DFT results

TASK run on near-interface Mo vacancy in the amorphous SiO₂/monolayer MoS₂ stack, 3.1 Å deep in single-layer MoS₂ (interface 1), S-coordinated site, CN = 6 (remark: one site in one model; includes a wider rearrangement of the stack; the carrier is trapped on other atoms nearby; a broken-symmetry spin state; the same calculation in HSE06 missed its lab check) finished: transition level above valence band of monolayer MoS2 (0/-1) = 1.10 eV, transition level above valence band of monolayer MoS2 (-1/-2) = 1.28 eV